r2SCAN+rVV10 predicts that perovskite-type SrTiO3 in which tin replaces 4 of the titanium atoms in 8 formula units (one quasi-random cell, stress-free, space group Cc) (remark: not checked against measurements) has an average bond length at the Sr sites of 2.725 Å, a shortest bond distance involving strontium of 2.477 Å, an effective coordination number (ECoN) of Sr of 10.1, a maximum atomic displacement of Sr relative to its ideal position of 0.13 Å, an average bond length at the Ti sites of 1.954 Å and a shortest bond distance involving titanium of 1.869 Å.